First-principles data

With DFT-PBEsol, we obtain for H diffusion in the fcc Au matrix, away from grain boundaries (remark: the same calculation in r2SCAN missed its lab check) an activation energy including any defect formation of 0.12 eV.
With HSE06 ΔSCF on r2SCAN+rVV10 geometries, we obtain for an N atom (in C6H18N3Ta; bonded to 2 C and Ta; N-C 1.44 Å, N-Ta 2.08 Å; one of 2 alike) of the adsorbed product of the step O-H* + O-Ta(NMe2)4* → (O)2Ta(NMe2)3* + HNMe2 (earlier: Ta(NMe2)5 binds at O-H and loses NMe2 as HNMe2) on hydroxylated hexagonal La2O3(0001), with 10.0 OH per nm² (coverage 0.83 per nm²) (remark: not checked against measurements; one of several forms of this termination; the surface is metastable, as it has a lower form; the product may have lower forms; a little less sure, as it converged slowly) a core-level N 1s binding-energy shift (relative to N bonded to 2 C and Ta in gaseous Ta(NMe2)5, a mean over 5 such atoms) of -2.14 eV.
Calculations on aqueous scission of the Si-Si bond in SiHF-Si by water, assisted by H₃PO₄, on the edge of a 10-atom silicon cage terminated with H, a cluster model of Si (100) (3 additional explicit H₂O, etchant at 1 mol L⁻¹, associative reaction path) with LC-ωPBE-D3(BJ)/SMD//B3LYP-D4 (remark: this method missed its lab check) yield a Gibbs energy of the product complex relative to the separated reactants (25 °C) of -42.7 kJ/mol.
With optB86b-vdW on r2SCAN geometries, we obtain for a Mn-for-Al substitution in AlOs (Pm3̄m, no. 221) (remark: not checked against measurements) a solution energy (against bulk Mn and bulk Al) of 0.60 eV.
With LAK on r2SCAN geometries, we obtain for an O atom (bonded to 2 In and 1 Ga; 3.93 Å from the defect) at interstitial H (charge -1; as a hydroxyl; nearest metals Zn at 2.3 Å, In at 2.5 Å, Zn at 2.5 Å, In at 2.7 Å and In at 3.0 Å) in amorphous indium gallium zinc oxide with an atomic ratio of In:Ga:Zn = 3:1:1 (remark: such values missed their lab check; a learned potential made the glass; metals trap two of the electrons, and in HSE06 such forms are almost never as stable as charge +1) a quadrupole coupling C_Q of ¹⁷O of -3.64 MHz.
Calculations on an H atom (no metal; nearest O at 2.42 and 2.93 Å; H at 0.748 Å) at an O vacancy with two H 2.4 and 2.7 Å away (charge +1; as H2; the missing O was bonded to 1 In, 1 Ga and 1 Zn; the metals nearest to the vacant site are Ga at 2.0 Å, Zn at 2.0 Å, In at 2.9 Å, Ga at 3.1 Å and Ga at 3.2 Å) in amorphous indium gallium zinc oxide with an atomic ratio of In:Ga:Zn = 1:2:1 with LAK on r2SCAN geometries (remark: not checked against measurements; a learned potential made the glass; this form is never the stable one in HSE06) yield an isotropic ¹H hyperfine coupling of 4.8 MHz, a principal ¹H hyperfine value (smallest in size) of -1.2 MHz, a principal ¹H hyperfine value (middle in size) of 1.8 MHz and a principal ¹H hyperfine value (largest in size) of 13.7 MHz.
Calculations on the oxidative attack of aqueous HO₂⁻ on the Si–Ge bond of the Si(OH)₃–Ge(GeH₃)₃ cluster model of SiGe (3 extra explicit H2O, [etchant] = 1 M, multistep oxidation pathway) with PBE0-D3(BJ)/SMD//B3LYP-D4 (remark: this method missed its lab check) yield a Gibbs energy of the first transition state relative to the separated reactants (Si-O forms, 25 °C) of 17.6 kJ/mol, a Gibbs energy of the intermediate relative to the separated reactants (adduct, 25 °C) of 0.4 kJ/mol, a Gibbs energy of the second transition state relative to the separated reactants (Ge-O forms, Si-Ge breaks, O-O breaks and H transfer, 25 °C) of 1.2 kJ/mol and a Gibbs energy of the product complex relative to the separated reactants (25 °C) of -436.8 kJ/mol.
With DFT-r2SCAN, we obtain for In_i in amorphous LaAlO₃ (charge q = +1, EF − E_VBM = Eg/2, mean of the per-cell minimum-energy sites) (remark: not checked against measurements; a learned potential made the glass) a solution energy (against bulk In) of 1.05 eV and a solution energy (against a free In atom) of -1.34 eV.
Calculations on the step MoCl₄* + Al* → MoCl₃* + AlCl* on Mo(110) with a preadsorbed Al coverage of 14.3 nm⁻² (slab area 1.12 × 10⁻¹⁴ cm² per cell) with harmonic transition-state theory on rev-vdW-DF2 (remark: this method missed its lab check on clean surfaces' barriers; it may split as it lands; the barrier may be too low, as DFT didn't follow the whole path; may be too fast, as any rise to the separated fragments isn't counted) yield a log10 of the forward rate constant in s⁻¹ (200 °C, per site at unit coverages) of 5.8, a log10 of the forward rate constant in s⁻¹ (300 °C, per site at unit coverages) of 7.1 and a log10 of the forward rate constant in s⁻¹ (400 °C, per site at unit coverages) of 8.0.
Calculations on the reaction ZrI3* + F* + SiI4(g) → ZrI4* + SiFI3(g) at the added Zr atom (originally bonded to 6 F) on β-ZrF₄(100) decorated with a single ZrF₄ unit (periodic surface cell, 1.54 nm² in area) with ωB97M-V//r2SCAN+rVV10 (remark: not checked against measurements) yield a reaction energy of the ligand's uptake of 0.32 eV.
With PBEsol ΔSCF on r2SCAN+rVV10 geometries, we obtain for a C atom (in C10H31N5Ta; bonded to 3 H and N; one of 10 alike) of reacted Ta(NMe2)5 (turned into C10H31N5Ta (with H from the slab, on O)) on amorphous SiO₂ bearing 4.1 OH groups per square nanometer (adsorption density 0.69 nm⁻²) (remark: not checked against measurements; one small patch, and a learned potential made the glass; the surface is metastable, as it has a lower form; other products may be lower) a core-level C 1s binding-energy shift (relative to C bonded to 3 H and N in gaseous Ta(NMe2)5) of -0.05 eV.
Calculations on the band of the Hf-O stretch of O bonded to Hf and two Zr (one mode per cell) at the reacting site after the step O-H* + HfCl4 → O-HfCl3* + HCl on hydroxylated (1̄11) surface of monoclinic ZrO₂ with 4.5 bridging OH groups per nm² (computational cell 1.3 nm² in area) with r2SCAN+rVV10 (remark: not checked against measurements; the product may have lower forms) yield an infrared intensity (per cell, field normal to the surface) of 110 km/mol.
Calculations on the reaction Si2H6* → 2 SiH3* on Co/Si-terminated CoSi(100) precovered with 0.6 iPr-dad per nm² (1.56 nm² cell, iPr-dad: 1,4-diisopropyl-1,4-diazabutadiene) with rev-vdW-DF2 (remark: not checked against measurements; it may split as it lands) yield a reaction energy (each species adsorbed separately) of -0.44 eV.
With r2SCAN+rVV10, we obtain for an isolated Au atom adsorbed at the B-type ledge of Rh(111) (triangular microfacet geometry) (remark: the slab's magnetism may be an artefact) an energy at the step's foot relative to the terrace of -0.688 eV.
With r2SCAN+rVV10//rev-vdW-DF2, we obtain for the formation of solid Mo₅Si₃ via 5 Mo(CO)₆(g) + 3/2 Si₂H₆(g) → Mo₅Si₃(s) + 30 CO(g) + 9/2 H₂(g) (remark: this method missed its lab check, putting depositions too far uphill) an electronic reaction energy of 22.28 eV, a reaction free energy with each gas at 1 bar (200 °C) of 2.02 eV, a reaction free energy with each gas at 1 bar (300 °C) of -1.82 eV and a reaction free energy with each gas at 1 bar (400 °C) of -5.62 eV.
Calculations on the short-circuited TiB₂/wz-Zn₀.₆₇Mg₀.₃₃O/TiB₂ heterostructure (Ti-terminated electrodes, all layers (0001)-oriented) (8 cation planes thick, ordered alloy with zigzag chains of the rarer cation, AlB2-type TiB2 strained to fit the film, single domain, planes counted from the interface that the polarization points away from) with r2SCAN+rVV10 (remark: not checked against measurements; the electrode is strained by up to 7.3%; an interface reacted) yield a mean cation Bader charge in cation plane 7 of 1.02 e and a mean cation Bader charge in cation plane 8 of 0.52 e.
With rev-vdW-DF2 with HSE06 band edges, we obtain for a Li interstitial in zinc-blende cadmium sulphide (F4̄3m, no. 216) (μi = μi(pure element) for every species) (remark: a lower state may be missing; not checked against measurements) a formation energy with Fermi level in mid gap of -1.73 eV and a most stable charge with Fermi level in mid gap of 1 e.
With DFT-r2SCAN, we obtain for an O atom (bonded to 4 In; 3.70 Å from the defect) at interstitial H (charge -1; as a hydroxyl; nearest metals In at 2.5 Å, In at 2.6 Å, In at 2.6 Å, In at 2.7 Å and In at 3.0 Å) in a-In₂O₃ (remark: not checked against measurements; a learned potential made the glass; it may ionize in a larger cell; metals trap two of the electrons, and in HSE06 such forms are almost never as stable as charge +1; includes a lasting rearrangement of the glass; without the cell's charged background, about 0.2 eV higher per unit of positive charge; with the core hole its sign may differ) an initial-state O 1s binding-energy shift (relative to its element's mean in the defect-free film) of -0.22 eV and an initial-state O 1s binding-energy shift (relative to the same atom without the defect) of 0.16 eV.
Calculations on Ca on Al's site next to Ca on Al's site in wurtzite AlN (P63mc) (charge +1, spin 3/2, about C1 symmetry, nucleus: N with 3 Al at 1.90 to 1.95 Å and 1 Ca at 2.19 Å, 3.46 Å from the atom with the most spin) with r2SCAN on HSE06 geometries (remark: the ground state is unsure) yield a quadrupole coupling eQVzz/h of ¹⁴N of 4.44 MHz and a net spin on the atom (in its Voronoi cell) of 0.683 electrons.
Calculations on the step SiH₂Cl₂* → SiHCl₂* + H* on Cp-precovered NiSi(111) (Ni/Si termination, 1.9 Cp nm⁻²) (slab area 1.54 × 10⁻¹⁴ cm² per cell) with r2SCAN+rVV10//rev-vdW-DF2 (remark: the same calculation in rev-vdW-DF2 missed its lab check on clean surfaces' barriers; an adsorbed state may be short-lived; getting through the layer probably has a higher barrier; no saddle, as the path falls straight to the products; the top lies below the separated reactants or products) yield an energy of the proposed path's top above the adsorbed reactant of -0.09 eV.
Calculations on the nonpolar orthorhombic Pbcn polymorph of HfO₂ at cation fractions of 6.25% Sr and 6.25% Mo (unstressed, disorder represented by a single Hf₂₈Sr₂Mo₂O₆₄ quasirandom cell) with r2SCAN+rVV10 yield an effective coordination number of O of 2.7 and a mean bond length of O of 2.064 Å.
With optB86b-vdW, we obtain for a 5-layer stack of BN in Ab Ca Ab Ba Ab stacking (sites lettered from the bottom, anions in capitals) (remark: not checked against measurements; this method probably binds layers somewhat too strongly) an interlayer binding energy (per interface) of 25.45 meV/Å².
With PBE0-D3(BJ)//ωB97X-D3(BJ), we obtain for the protonolysis reaction Ga(CH₃)₃ + (CH₃)₂NNH₂ → Ga(CH₃N(CH₃)NH)(CH₃)₂ + CH₄ in the gas phase (remark: the same calculation in ωB97M-V missed its lab check on activation energies) an activation enthalpy at 298 K (from separated reactants, singlet path) of 45.8 kJ/mol.
With DFT-r2SCAN, we obtain for a Ga atom (bonded to 4 O; 3.92 Å from the defect) at an O vacancy holding one H (charge +1; as H on metal; the missing O was bonded to 1 Ga and 3 Zn; nearest metals Ga at 1.8 Å, Zn at 2.3 Å, Zn at 2.4 Å, Zn at 2.5 Å and Zn at 3.6 Å) in amorphous Ga-Zn-O with Ga:Zn = 1:2 (remark: not checked against measurements; a learned potential made the glass; without the cell's charged background, about 0.2 eV higher per unit of positive charge; with the core hole its sign may differ) an initial-state Ga 1s binding-energy shift (relative to its element's mean in the defect-free film) of 0.23 eV and an initial-state Ga 1s binding-energy shift (relative to the same atom without the defect) of -0.07 eV.